First-principles data

compound, space group, system, theory, result
ZrTl6, Fm-3m, -, OFR2, mean atomic volume 27.3 Å^3/atom
K2Sb2Se3Te, P1, at the lattice parameters of Rb2Sb2TeSe3, GGA-PBEsol, electron effective mass 0.41 m_e
AlBrHI, P-3m1, -, rev-vdW-DF2, average DOS within approximately ±0.2 eV of the Fermi level 0.223 states/eV per atom
AlBa4Sn8TlZn6, I-42m, -, PET-OMat-S (machine-learned potential), wavenumber of the lowest-lying optical phonon at the Brillouin zone centre (negative if imaginary) 44.19 1/cm